Calculated properties

- monoclinic WMo2S4Te2 (space group Cm, #8): rVV10 hole conductivity effective mass (directional harmonic mean) 1.003 mₑ, shear modulus (VRH average) 29.38 GPa, Young's modulus (Voigt–Reuss–Hill average) 73.79 GPa, Hill-averaged Poisson ratio 0.256
- SrAgSbSe3 (space group P21/m): MS1 hole conductivity effective mass (directional harmonic mean) 0.859 mₑ
- tetragonal RbCl2F (space group P4/mmm, #123): DFT-PBEsol (remark: doubtful) hole conductivity effective mass (directional harmonic mean) 2.269 mₑ
- monoclinic CsC2N5 (space group C2/c, #15): DFT (r2SCAN) (remark: doubtful) hole conductivity effective mass (directional harmonic mean) 5.639 mₑ
- monoclinic Fr3Cu2AgSb2 (space group C2/m, #12): N12 hole conductivity effective mass (directional harmonic mean) 0.662 mₑ, shear modulus (VRH average) 6.16 GPa, Young's modulus (Voigt–Reuss–Hill average) 16.30 GPa, Hill-averaged Poisson ratio 0.323, v_L (polycrystal) 1.900 km/s, isotropic aggregate V_S 0.972 km/s
- CsKHgTe (space group P4222): DFT (r2SCAN) hole conductivity effective mass (directional harmonic mean) 0.774 mₑ
- trigonal AsSeCl (space group P3m1, #156), 2D sheet, 2 monolayers: r2SCAN+D3(BJ) hole conductivity effective mass (directional harmonic mean) 0.794 mₑ
- triclinic SiGe3S4Se4 (space group P1, #1): r2SCAN+D3(BJ) (remark: doubtful) hole conductivity effective mass (directional harmonic mean) 1.327 mₑ
- hexagonal CsRbMn2Br6 (space group P-6m2, #187): DFT (r2SCAN) (remark: not the ground state; doubtful) hole conductivity effective mass (directional harmonic mean) 1.174 mₑ
- monoclinic Bi4STeSe4 (space group Cm, #8): r2SCAN+D3(BJ) hole conductivity effective mass (directional harmonic mean) 0.263 mₑ, mixing energy relative to Bi4STe5 and Bi4SSe5 in the Cm structure -3.997 meV atom⁻¹
- monoclinic InGa5Te4S2 (space group Cm, #8), 2D sheet, 2 monolayers: rVV10 hole conductivity effective mass (directional harmonic mean) 1.307 mₑ
- monoclinic ZnMoO4 (space group C2/c, #15): vdW-DF2 hole conductivity effective mass (directional harmonic mean) 1.499 mₑ
- sperrylite (PtAs2): DFT (r2SCAN) hole conductivity effective mass (directional harmonic mean) 0.200 mₑ
- monoclinic InGa3V4O16 (space group C2, #5): SCAN+rVV10 (remark: doubtful) hole conductivity effective mass (directional harmonic mean) 1.228 mₑ
- orthorhombic Sn2ZnO3 (space group Pmn21, #31), 2D sheet, 2 monolayers: rVV10 hole conductivity effective mass (directional harmonic mean) 1.862 mₑ
- monoclinic InSiTe3 (space group C2/m, #12): TM hole conductivity effective mass (directional harmonic mean) 0.419 mₑ
- rhombohedral ZnSiO3 (space group R3c, #161): DFT (LDA) hole conductivity effective mass (directional harmonic mean) 1.971 mₑ
- Ti4Fe3RuAl8 (space group P-43m): AM05 hole conductivity effective mass (directional harmonic mean) 0.863 mₑ, mixing energy relative to TiRuAl2 and TiFeAl2 in the F-43m structure 2.100 meV atom⁻¹
- tetragonal MgTl2SiTe4 (space group I-42m, #121): HSEsol hole conductivity effective mass (directional harmonic mean) 0.484 mₑ
- In4GaP5 (space group I-4m2): vdW-DF2 hole conductivity effective mass (directional harmonic mean) 0.109 mₑ
- rhombohedral Mn3PtS8 (space group R-3m, #166), 2D sheet, 1L: rVV10 (remark: doubtful: the gap is so narrow that the bands may be inverted) hole conductivity effective mass (directional harmonic mean) 0.310 mₑ
- monoclinic WSSe (space group Pm, #6): GLLB-SC hole conductivity effective mass (directional harmonic mean) 0.817 mₑ
- WMoTe4 (space group Cmm2), sheet, 1 layer: r2SCAN+rVV10 hole conductivity effective mass (directional harmonic mean) 0.500 mₑ
- tetragonal MgZn2WN4 (space group I-42m, #121): DFT (LDA) (remark: doubtful) hole conductivity effective mass (directional harmonic mean) 0.869 mₑ